Simulation summary

3R-CuYO2, Mg_Cu defect, substitution level 1/7 | LDA+U | net magnetic moment of the simulation cell (spin only) 0.914 μB | largest on-site spin moment 0.234 μB